Calculated properties

crystal; symmetry; functional; remark; result
AuIr3La2Sb4; P-4m2; DFT-r2SCAN; -; "5d-projected local density of states at the Fermi level per eV per lanthanum atom 0.50; 4f-projected local density of states at the Fermi level per eV per lanthanum atom 0.11; 5d-projected local density of states at the Fermi level per eV per iridium atom 0.43; 5d-projected local density of states at the Fermi level per eV per gold atom 0.095; 5s-projected local density of states at the Fermi level per eV per antimony atom 0.044; 5p-projected local density of states at the Fermi level per eV per antimony atom 0.24"
Ge3VY; P63/mmc; DFT-r2SCAN; metallic, and in good metals electrons carry most of the heat; "Pugh's ratio B/G 1.73; longitudinal sound velocity v_L 5.18 km s⁻¹; transverse elastic wave velocity v_t 2.96 km s⁻¹; v_m 3.29 km s⁻¹; Debye temperature (Θ_D) 370 K; minimum lattice contribution to the thermal conductivity 0.88 W m⁻¹ K⁻¹"
As2CNTi4; P-3m1; DFT-r2SCAN; -; "interband ε_2 at 3 eV 16; interband ε_2 at 5 eV 9.9"
Sr2YBiO6; Fm-3m; DFT-r2SCAN; -; E(VB) − E(VB−1) 0.00 eV
AuCa8Pd5; I-4; DFT-r2SCAN; -; "shortest Ca–Pd bond length 2.90 Å; shortest Ca–Au bond length 2.97 Å"
GaRhY2; P21/m; DFT-r2SCAN; -; "⟨q_Bader⟩(Y) 1.56 e; ⟨q_Bader⟩(Rh) -1.98 e; ⟨q_Bader⟩(Ga) -1.14 e"
K2O6PtTl2; C2/m; DFT-r2SCAN; -; "Pugh's ratio B/G 2.16; longitudinal sound velocity v_L 3.98 km s⁻¹; transverse elastic wave velocity v_t 2.13 km s⁻¹; v_m 2.38 km s⁻¹; Debye temperature (Θ_D) 280 K; minimum lattice contribution to the thermal conductivity 0.72 W m⁻¹ K⁻¹"
MgAg6Zn8; R-3; DFT-r2SCAN; -; "unscreened plasma frequency 5.92 eV; r.m.s. Fermi speed 8.84 ×10⁵ m/s; figure of merit ρ_0λ 13.2 ×10⁻¹⁶ Ω m²; minimum plasma energy ħω_p 5.25 eV; largest principal value of ω_p 7.06 eV; best-axis ρλ 9.61 ×10⁻¹⁶ Ω m²"
PdSe2Tl2; Pbam; DFT-HSE06; -; computed bandgap 0.20 eV
Eu2GeB2O8; Pbcn; DFT-r2SCAN; -; "energy separation between the spin-up and spin-down valence band maxima 0.60 eV; spin splitting between the conduction band edges 3.86 eV"
Dy2HfS5; Pnma; r²SCAN shifted to the HSE06 gap; -; "static index of refraction (electronic only) 2.77; ε_∞ 7.68; refractive index at a wavelength of 589 nm 2.99; Δn(λ → ∞) 0.052; birefringence at 589 nm 0.068; direct absorption onset at α = 1 μm⁻¹ 2.52 eV"
O8RbS2V; P-3; r²SCAN+U; -; electron effective mass m* 8.20 m_0
MnIrZn2; I4/mmm; DFT-r2SCAN; -; "unscreened Drude plasma energy 6.18 eV; lowest unscreened intraband plasma energy over electric-field directions 5.74 eV; lowest plasmon excitation energy 15.89 eV; solar absorptance of an opaque sample 42 %; visible light transmittance of a 10 nm film 21 %; width of the hyperbolic frequency range 0.00 eV"
Fe3Pd4; C2/m; DFT-r2SCAN; -; "3d-projected local density of states at the Fermi level per eV per iron atom 0.61; 4d-projected local density of states at the Fermi level per eV per palladium atom 0.24"
CoTi5Zn4; P4/mmm; DFT-r2SCAN; metallic, and in good metals electrons carry most of the heat; "Pugh's ratio B/G 2.25; longitudinal sound velocity v_L 5.60 km s⁻¹; transverse elastic wave velocity v_t 2.96 km s⁻¹; v_m 3.31 km s⁻¹; Debye temperature (Θ_D) 399 K; minimum lattice contribution to the thermal conductivity 1.1 W m⁻¹ K⁻¹"
Sr2CaPN; P4/mmm; DFT-r2SCAN; -; "absolute value of eQV_zz/h at the nitrogen nucleus 0.208 MHz; highest zero-field quadrupole resonance frequency of the N nuclei 0.156 MHz"